Computed values

In experiments on SiC (F-43m), the density is 3.22 g/cm³ (3C, 300 K) and a = 4.36 Å (3C, 300 K). We ran DFT (PBE) on 3C-carborundum (F-43m, cubic) and found that its volumetric mass density is 3.151 g cm⁻³, its mean distance to the closest neighbouring atom is 1.900 angstrom, its lattice parameter a is 4.389 angstrom and its ⟨dNN⟩ (C site, 4-fold coordination) is 1.900 angstrom. We ran DFT (PBEsol) on Pb3SrNb2O9 (P-3m1) and found that its volumetric mass density is 7.373 g cm⁻³, its mean distance to the closest neighbouring atom is 2.109 angstrom, its lattice parameter a is 5.797 angstrom, its c-axis lattice parameter is 8.041 angstrom and its avg. 1NN shell distance (Pb site) is 2.811 angstrom. When ordered Sn0.25Si0.25Ge0.5 (Pm, monoclinic) (44% unlike-species pairs, Pm ordering) is calculated with DFT (PBE), the volumetric mass density is 4.702 g cm⁻³, the mean distance to the closest neighbouring atom is 2.491 angstrom, the lattice parameter a is 7.241 angstrom, the length of lattice vector b is 4.175 angstrom, the c-axis lattice parameter is 10.23 angstrom and the β angle of the conventional unit cell is 90.05 degrees. When B6N5Sb (R32) is calculated with rVV10, the volumetric mass density is 3.013 g cm⁻³, the mean distance to the closest neighbouring atom is 1.552 angstrom, the lattice parameter a is 4.752 angstrom, the c-axis lattice parameter is 21.70 angstrom and the ⟨dNN⟩ (Sb site, 3-fold coordination) is 1.965 angstrom. When AlCo2LiO4 (C2/m, monoclinic) is calculated with DFT (PBEsol), the volumetric mass density is 5.319 g cm⁻³, the mean distance to the closest neighbouring atom is 1.959 angstrom, the lattice parameter a is 10.99 angstrom, the length of lattice vector b is 2.794 angstrom, the c-axis lattice parameter is 4.813 angstrom and the β angle of the conventional unit cell is 114.3 degrees. We ran DFT (PBE) on ZrZnY2O6 (P2_1/c, monoclinic) and found that its volumetric mass density is 5.667 g cm⁻³, its mean distance to the closest neighbouring atom is 2.100 angstrom, its lattice parameter a is 8.149 angstrom, its length of lattice vector b is 5.382 angstrom, its c-axis lattice parameter is 5.754 angstrom and its β angle of the conventional unit cell is 91.38 degrees. We ran DFT (PBE) on ordered Si0.75Ge0.25O2 (Immm, orthorhombic) and found that its volumetric mass density is 4.660 g cm⁻³, its mean distance to the closest neighbouring atom is 1.789 angstrom, its lattice parameter a is 5.497 angstrom, its length of lattice vector b is 6.050 angstrom, its c-axis lattice parameter is 6.104 angstrom and its ⟨dNN⟩ (Si site, 6-fold coordination) is 1.808 angstrom. We ran rev-vdW-DF2 on GeBiInS4 (R3m, rhombohedral) and found that its volumetric mass density is 5.375 g cm⁻³, its mean distance to the closest neighbouring atom is 2.631 angstrom, its lattice parameter a is 3.882 angstrom, its c-axis lattice parameter is 37.26 angstrom and its ⟨dNN⟩ (In site, 6-fold coordination) is 2.682 angstrom. When Ge2SbScSe5 (P3m1, trigonal) is calculated with rev-vdW-DF2, the volumetric mass density is 5.407 g cm⁻³, the mean distance to the closest neighbouring atom is 2.745 angstrom, the lattice parameter a is 3.961 angstrom, the c-axis lattice parameter is 15.98 angstrom and the avg. 1NN shell distance (Se site) is 2.826 angstrom. As measured, CdS (hexagonal, P63mc) has a density of 4.82 g/cm³ (298 K). When CdS (P-6m2) is calculated with PBE+D3(BJ), the volumetric mass density is 5.820 g cm⁻³, the mean distance to the closest neighbouring atom is 2.750 angstrom, the lattice parameter a is 3.729 angstrom, the c-axis lattice parameter is 3.422 angstrom and the minimum Cd–neighbor distance d_min is 2.750 angstrom. When TaNi2Si (P4mm, tetragonal) is calculated with DFT (PBE), the volumetric mass density is 10.52 g cm⁻³, the mean distance to the closest neighbouring atom is 2.462 angstrom, the lattice parameter a is 2.900 angstrom, the c-axis lattice parameter is 6.128 angstrom and the ⟨dNN⟩ (Ta site, 10-fold coordination) is 2.740 angstrom. When SnHgPb4Se6 (P-3m1, trigonal) is calculated with DFT (PBE), the volumetric mass density is 7.859 g cm⁻³, the mean distance to the closest neighbouring atom is 3.037 angstrom, the lattice parameter a is 4.333 angstrom, the c-axis lattice parameter is 21.08 angstrom and the ⟨dNN⟩ (Se site, 6-fold coordination) is 3.058 angstrom. When ordered Sn1.5Ge1.5N4 (R3, rhombohedral) is calculated with DFT (PBE), the volumetric mass density is 6.023 g cm⁻³, the mean distance to the closest neighbouring atom is 1.911 angstrom, the lattice parameter a is 10.19 angstrom, the c-axis lattice parameter is 6.314 angstrom and the ⟨dNN⟩ (Sn site, 4-fold coordination) is 2.039 angstrom. Measurements on RbCl (Fm-3m) find a density of 2800 kg/m³ (cubic, 298 K) and a = 6.54 Å (rock salt, 298 K). We ran DFT (PBE) on rock-salt RbCl (Fm-3m) and found that its volumetric mass density is 2.671 g cm⁻³, its mean distance to the closest neighbouring atom is 3.350 angstrom, its lattice parameter a is 6.700 angstrom and its ⟨dNN⟩ (Cl site, 6-fold coordination) is 3.350 angstrom. Experiment gives InTe (tetragonal, I4/mcm) a density of 6.29 g/cm³. When indium(II) telluride (InTe) (P-6m2, hexagonal) is calculated with PBE+D3(BJ), the volumetric mass density is 5.720 g cm⁻³, the mean distance to the closest neighbouring atom is 2.825 angstrom, the lattice parameter a is 4.323 angstrom, the c-axis lattice parameter is 17.39 angstrom and the minimum In–neighbor distance d_min is 2.788 angstrom. Measurements on Cu2HgSiTe4 (stannite, I-42m) find a density of 6.551 g/cm³ (300 K, X-ray). When Cu2HgSiTe4 (Aem2) is calculated with r2SCAN meta-GGA, the volumetric mass density is 6.399 g cm⁻³, the mean distance to the closest neighbouring atom is 2.595 angstrom, the lattice parameter a is 8.636 angstrom, the length of lattice vector b is 8.564 angstrom and the c-axis lattice parameter is 12.16 angstrom.